| Crystal | System | Method | Remark | Result |
|---|---|---|---|---|
| amorphous Si3N4 with 4.3 NH2 and 4.3 NH per nm² | reaction [C4H11N]* + HfCl4 → [C4H11N]·HfCl4* at a full inhibitor layer of butylamine (bound by BuNH2 → C4H11N*; 1.7 per nm²), 1.16 nm² cell | optB88-vdW//r²SCAN+rVV10 | not checked against measurements; its edge-sharing tetrahedra may be unusually reactive; one patch of a glass that a learned potential made; the reference layer relaxed to a lower form; the separated products may be too high; the slab has a lower form | reaction energy from the separated reactants to the separated products 0.81 eV |
| BSG oxide with a 4:15 B-to-Si atomic ratio (simulation cell Si₃₀B₈O₇₂) | reaction B-O + NH3 → B-NH2 + H-O of one molecule with one B-O bond, B–O scission at a site chosen as representative, 1.36 Å bond, target B bound to 3 O, leaving-group O shared by 1 B and 1 Si with a bridging angle of 125° | PBE0-D3(BJ) on r²SCAN+rVV10 geometries | the same calculation in r2SCAN+rVV10 missed its lab check on reaction energies; the glass is a bond-switching model | E(product) − E(empty glass) − E(free molecule) 0.16 eV |
| reaction Ta(N(CH3)2)3(NH3)* → Ta(N(CH3)2)3* + NH3* on N-terminated ε-TaN(10-11) | - | RPBE//rev-vdW-DF2 | this method puts whole depositions too far uphill | surface reaction energy ΔE, each adsorbate in its own cell -1.29 eV |
| amorphous HfO₂ with 6.7×10¹⁴ OH/cm² | reaction O-H* + MoCl5 → O-MoCl4* + HCl at a full inhibitor layer of 3-hexyne (bound by hexyne + H* → C6H11*; 2.5 per nm²), less one molecule per cell,, 1.19 nm² periodic slab model | rev-vdW-DF2//r²SCAN+rVV10 | not checked against measurements; one patch of a glass that a learned potential made | reaction energy from the separated reactants to the separated products -1.13 eV |
| OH-covered amorphous SiO₂ (4.1 nm⁻²) | etch step (*O)3Si(OH) + HCl(g) + H2O(g) → (*O)3SiCl + H2O(g) + H2O(g) (HCl replacing OH, with H2O as the proton's relay), initial Si site coordination: 4 O at 1.59/1.61/1.64/1.65 Å, A_cell = 1.45 nm² | ωB97M-V//r²SCAN+rVV10 with a CCSD(T) cluster correction | not checked against measurements; one patch of a glass that a learned potential made; one site of one small amorphous model; the surface is metastable, as it has a lower form | reaction energy from the separated reactants to the separated products 0.48 eV; final-state energy before desorption, relative to the separated reactants -0.22 eV; desorption energy (E_des) of both product molecules 0.70 eV |
| Cl/Si₀.₅Ge₀.₅(100)-(2×1) (two Cl per dimer, one on each atom) | reaction Cl* + Si2H6 → H* + SiH2(SiH3)Cl, 1.22 nm² periodic slab model | r²SCAN+rVV10 | not checked against measurements; one random arrangement of the alloy | reaction energy from the separated reactants to the adsorbed products -0.18 eV; reaction energy from the separated reactants to the separated products -0.01 eV; reaction energy for desorption of the gaseous product 0.17 eV |
| the reaction Al(CH3)2Br* → Al(CH3)2* + Br* on Mo(321) | - | optB88-vdW//rev-vdW-DF2 | this method puts whole depositions too far uphill | surface reaction energy ΔE, each adsorbate in its own cell -0.67 eV |
| the reaction Al(CH3)3* → Al(CH3)2* + CH3* on Al/Rh-terminated RhAl(110) | - | optB88-vdW//rev-vdW-DF2 | this method puts whole depositions too far uphill | surface reaction energy ΔE, each adsorbate in its own cell -0.01 eV |
| a-SiCN:H with 39 at.% H (modeled as Si₃₆N₂₂C₂₈H₅₄) | reaction Si-C + H2S → Si-SH + H-C of one molecule with one Si-C bond, at a representative 1.85 Å Si–C bond, attacked Si coordinated by 1 H, 1 N and 2 C, leaving C by 1 H and 3 Si at 106°, 110° and 116° to the bond | r²SCAN on r²SCAN+rVV10 geometries | the same calculation in r2SCAN+rVV10 missed its lab check on reaction energies; the glass is a bond-switching model | E(product) − E(empty glass) − E(free molecule) 1.59 eV |
| decomposition of adsorbed RuH₂(PF₃) to adsorbed RuH₂ and adsorbed PF₃ on the Ru(0001) surface | - | r²SCAN+rVV10//rev-vdW-DF2 | this method puts whole depositions too far uphill | surface reaction energy ΔE, each adsorbate in its own cell -0.48 eV |
| decomposition of Co(CO)₃* to Co(CO)₂* + CO* on Si-terminated CoSi₂(111) with an overlayer of 16.1 Si atoms nm⁻² | periodic surface cell of 1.12 square nanometres | rev-vdW-DF2 | this method puts whole depositions too far uphill | surface reaction energy ΔE, each adsorbate in its own cell -0.03 eV |
| the reaction TaI2* → TaI* + I* on Si-terminated TaSi2(10-12) | - | optB88-vdW//rev-vdW-DF2 | this method puts whole depositions too far uphill; the surface itself rearranges | surface reaction energy ΔE, each adsorbate in its own cell -0.10 eV |
| F-terminated amorphous Al₂O₃ (7.2 F nm⁻²) | reaction F* + SiMe3(NMe2) → NMe2* + SiMe3F (SiMe3(NMe2) = (dimethylamino)trimethylsilane), 1.11 nm² periodic slab model | optB88-vdW//r²SCAN+rVV10 | not checked against measurements; one patch of a glass that a learned potential made; other bonds change too; the slab has a lower form | reaction energy from the separated reactants to the adsorbed products -0.58 eV; reaction energy from the separated reactants to the separated products 0.50 eV; reaction energy for desorption of the gaseous product 1.08 eV |
| scission of chemisorbed CHCHCHCHC into adsorbed CHCHCHC and adsorbed CH on CsCl-type RuSi(110) with Ru/Si termination | - | rev-vdW-DF2 | not checked against measurements; the surface itself rearranges | surface reaction energy ΔE, each adsorbate in its own cell 0.71 eV |
| elementary step CH₃N* → CH₃* + N* on Si-terminated MoSi₂(10-11) (hexagonal phase) | - | r²SCAN+rVV10//rev-vdW-DF2 | not checked against measurements | surface reaction energy ΔE, each adsorbate in its own cell 0.09 eV |
| the reaction SiF2N(CH3)2* → SiFN(CH3)2* + F* on Si-terminated C49-TiSi2(021) (axes a < c < b) | - | r²SCAN+rVV10//rev-vdW-DF2 | not checked against measurements | surface reaction energy ΔE, each adsorbate in its own cell 0.03 eV |
| the reaction SiI3N(CH3)2* → N(CH3)2* + SiI3* on Si-terminated ZrSi2(021) (axes c < a < b) | - | RPBE//rev-vdW-DF2 | not checked against measurements | surface reaction energy ΔE, each adsorbate in its own cell -1.05 eV |
| 4H-SiC(0001):H (one Si–H bond per topmost Si) | reaction Si-H* + RuCp2 → Si-Ru(C5H5)* + CpH (RuCp2 = bis(cyclopentadienyl)ruthenium), 0.98 nm² periodic slab model | HSE06-D3(BJ)//r²SCAN+rVV10 | not checked against measurements; on the hexagonally stacked one of this polytype's two terraces; the gaseous product is hardly bound there | reaction energy from the separated reactants to the adsorbed products 2.09 eV |
| the reaction Cu(cod)* → Cu* + cod* on Al-terminated θ-CuAl2(001) | cod: 1,5-cyclooctadiene | optB88-vdW//rev-vdW-DF2 | this method puts whole depositions too far uphill; the surface itself rearranges | surface reaction energy ΔE, each adsorbate in its own cell 0.04 eV |
| cleavage of hydrogen from surface-bound AlHI₂, with AlI₂ and H both staying adsorbed, on Al₃Ta(110) terminated by aluminum | - | RPBE//rev-vdW-DF2 | this method puts whole depositions too far uphill | surface reaction energy ΔE, each adsorbate in its own cell 0.64 eV |
| CH₃C(CH)O* dissociation to CH₃CCH* + O* on the CoAl(110) surface exposing both Al and Co | - | RPBE//rev-vdW-DF2 | not checked against measurements | surface reaction energy ΔE, each adsorbate in its own cell -0.85 eV |
| B–N bond cleavage in adsorbed BN, leaving B* and N*, on CoSi(100) with mixed Co/Si termination | - | r²SCAN+rVV10//rev-vdW-DF2 | not checked against measurements; the energy of spin polarization is rev-vdW-DF2's; the slab's lower magnetic state isn't used | surface reaction energy ΔE, each adsorbate in its own cell 1.27 eV |
| Al(CH₃)₂F* dissociation to Al(CH₃)₂* + F* on the NiAl(110) surface exposing both Al and Ni | - | RPBE//rev-vdW-DF2 | this method puts whole depositions too far uphill | surface reaction energy ΔE, each adsorbate in its own cell 0.50 eV |
| clean Si(001)-2×1, strained by +1.5% in its plane | reaction Ga (adatom) + Si (top layer) → Ga (top layer) + Si (adatom) (an adatom's exchange into the top layer), 2.44 nm² cell | rev-vdW-DF2//r²SCAN+rVV10 | not checked against measurements; a bare dimer is flat rather than buckled in some state; on this stretched face a flat dimer may be lower | energy of reaction 0.54 eV; ΔE_rxn, product at the best site found 0.19 eV |
| the reaction Ti(CH3)Cl3* → TiCl3* + CH3* on Al-terminated γ-TiAl(110) | - | optB88-vdW//rev-vdW-DF2 | this method puts whole depositions too far uphill | surface reaction energy ΔE, each adsorbate in its own cell 0.41 eV |
| the reaction CH3C* → CH3* + C* on Rh(111) | - | optB88-vdW//rev-vdW-DF2 | not checked against measurements | surface reaction energy ΔE, each adsorbate in its own cell 1.00 eV |
| reaction Cu(CF3C(O)CC(CF3)O)(vtms)* → Cu(vtms)* + CF3C(O)CC(CF3)O* on Cu(111) | vtms: vinyltrimethylsilane, SiC5H12 | r²SCAN+rVV10//rev-vdW-DF2 | this method puts whole depositions too far uphill | surface reaction energy ΔE, each adsorbate in its own cell 0.24 eV |
| amorphous Si2N2O with 1.7 NH2, 3.4 OH and 3.4 NH per nm² | reaction N-H* + Hf(NEtMe)4 → N-Hf(NEtMe)3* + HNEtMe (Hf(NEtMe)4 = tetrakis(ethylmethylamido)hafnium), 1.18 nm² cell | rev-vdW-DF2//r²SCAN+rVV10 | not checked against measurements; its edge-sharing tetrahedra may be unusually reactive; one patch of a glass that a learned potential made; the slab has a lower form | reaction energy from the separated reactants to the separated products -0.83 eV; ΔE_r for non-interacting reactants going to non-interacting products, with the surface annealed -1.04 eV |
| stepped Si(001)-(2×1) with nonrebonded SB steps, H-terminated except at the reaction site | reaction SiH3* + H* → SiH2* + H2(g) (elimination from an adsorbed fragment; the group's H leaves with the other site's H) at two neighbouring atoms of a step's edge (Si-SiH3 and Si-H), 4.73 nm² simulation cell | rev-vdW-DF2//r²SCAN+rVV10 | not checked against measurements; other bonds change too; the path's product lies well above the lowest | reaction energy to the separated products 2.18 eV; reaction energy to the adsorbed products, before desorption 2.12 eV; energy cost of desorbing the gaseous product from the surface 0.05 eV |
| H-covered GaN(0001), with one In atom in the nearest like top site that isn't bonded to the site | reaction H* + H* → H2(g) (recombinative desorption) at two neighbouring top atoms (Ga-H and Ga-H), H coverage of 3/4 monolayer, surface supercell of 1.05 nm² | HSE06-D3(BJ)//r²SCAN+rVV10 | not checked against measurements | reaction energy to the separated products 2.57 eV |
| N(CH₃)₂ group transfer from adsorbed Al(N(CH₃)₂)I2 to the Al-terminated Al₃Ti(110) surface leaving adsorbed AlI₂ | - | RPBE//rev-vdW-DF2 | this method puts whole depositions too far uphill | surface reaction energy ΔE, each adsorbate in its own cell 0.03 eV |
| the reaction SiCl3N(CH3)2* → N(CH3)2* + SiCl3* on Si-terminated NbSi2(10-12) | - | rev-vdW-DF2 | not checked against measurements | surface reaction energy ΔE, each adsorbate in its own cell -0.95 eV |